{"compound": "Ti4MoBi", "space_group": "C2/m", "method": "r2SCAN+SOC", "remark": "doubtful: it includes the strain energy of another functional's geometry", "formation enthalpy [eV/atom]": -0.12}
{"compound": "FrNa2P", "space_group": "Pmmn", "system": "(100) surface, 9.9 Å film", "method": "r2SCAN+D4", "calculated smallest direct gap [eV]": 0.566}
{"compound": "orthorhombic Ti₃Ge (100)", "space_group": "No. 63", "system": "9.0-Å-thick slab", "method": "r2SCAN+SOC", "workfunction [eV]": 3.22}
{"compound": "tetragonal InPtMg (100)", "space_group": "No. 107", "system": "8.7-Å-thick slab", "method": "DFT-r2SCAN", "surface formation energy [J/m^2]": 1.22}
{"compound": "trigonal Hf₄CN₃ (101̄0)", "space_group": "No. 164", "system": "10.9-Å-thick slab", "method": "DFT-r2SCAN", "workfunction [eV]": 3.54}
{"compound": "tetragonal HgBeS₂", "space_group": "No. 115", "system": "Ag_Hg, 1 in every 8 substituted", "method": "SOGGA", "calculated max. energy gap near EF [eV]": 1.095, "calculated electronic gap between occupied and empty levels [eV]": 0.000}
{"compound": "monoclinic SbAsTe₃", "space_group": "No. 12", "system": "freestanding sheet, 2 monolayers", "method": "r2SCAN+D3(BJ)", "cleavage energy [J/m^2]": 0.42}
{"compound": "HfCoNiGa", "space_group": "F-43m", "system": "Al substituting for Ga, 1 in 8", "method": "DFT-r2SCAN", "remark": "doubtful", "spin polarization near the Fermi level [%]": 22.34}
{"compound": "alpha-PbO", "space_group": "P4/nmm", "system": "Cr substituting for Pb, 1 in 16", "method": "r2SCAN+rVV10", "M_tot per cell [μB]": 4}
{"compound": "cubic AlCuIrNb (110)", "space_group": "No. 216", "system": "4.3-Å-thick slab", "method": "DFT (LDA)", "workfunction [eV]": 4.43}
{"compound": "Pd3Au7", "space_group": "C2/m", "system": "Pt substituting for Au (site 3 of 4), 14.3% Pt", "method": "optB88-vdW", "average DOS within approximately ±0.4 eV of the Fermi level [states/eV per atom]": 0.657}
{"compound": "Y8As3Te4Se", "space_group": "R-3m", "system": "neutral As vacancy, 32-atom cell", "method": "DFT-PBEsol", "average DOS within approximately ±0.4 eV of the Fermi level [states/eV per atom]": 0.434}
{"compound": "Au2SnSb", "space_group": "R-3m", "system": "(11-20) surface, 14.2 Å film", "method": "DFT-HSE06", "workfunction [eV]": 4.58}
{"compound": "hexagonal SnCdEu", "space_group": "No. 186", "method": "v2-sregTM", "net spin moment [μB/atom]": 2.33}
{"compound": "tetragonal NiMnN₂", "space_group": "No. 122", "system": "Al_Ni, 1 in every 8 substituted", "method": "DFT-PBEsol", "energy of substitution [eV]": -2.06}
{"compound": "Pb4CdSTe4", "space_group": "R-3m", "system": "(11-20) surface, 8.8 Å film", "method": "DFT-r2SCAN", "EA [eV]": 3.64}
{"compound": "tetragonal PdCo₂Ti₂ (101)", "space_group": "No. 127", "system": "9.3-Å-thick slab", "method": "rev-vdW-DF2", "workfunction [eV]": 4.12}
{"compound": "Hf4Se", "space_group": "I-42d", "system": "(100) surface, 16.5 Å film", "method": "BEEF-vdW", "workfunction [eV]": 3.42}
{"compound": "tetragonal ZnBa₂ (110)", "space_group": "No. 139", "system": "8.6-Å-thick slab", "method": "DFT-r2SCAN", "workfunction [eV]": 2.49}
{"compound": "monoclinic AgPt₂S₄", "space_group": "No. 10", "system": "As_S (next to 2 Ag and 2 Pt), 1 in every 16 substituted", "method": "M11", "calculated max. energy gap near EF [eV]": 4.946, "calculated electronic gap between occupied and empty levels [eV]": 4.946, "M_tot per cell [μB]": 1, "max. atomic spin moment ms [μB]": 0.345}
{"compound": "rhombohedral Al₈C₃N₄", "space_group": "No. 166", "system": "Ag_Al (next to 3 C), 1 in every 24 substituted", "method": "r2SCAN+SOC", "average DOS within approximately ±0.4 eV of the Fermi level [states/eV per atom]": 0.110}
{"compound": "LuAg4", "space_group": "I4/m", "system": "(110) surface, 9.4 Å film", "method": "vdW-DF", "average DOS within approximately ±0.2 eV of the Fermi level [states/eV per atom]": 0.404}
{"compound": "hexagonal AlYMg (101̄0)", "space_group": "No. 194", "system": "8.7-Å-thick slab", "method": "DFT-PBEsol", "workfunction [eV]": 3.56}
{"compound": "Al₄Mn", "system": "(110) thin film, around 9 Å thick, {210} surface in the parent cubic setting, substitutional Ga on the outermost Al sites", "method": "optPBE-vdW", "average DOS within approximately ±0.2 eV of the Fermi level [states/eV per atom]": 0.528, "spin polarization near the Fermi level [%]": 3.25, "max. atomic spin moment ms [μB]": 1.825}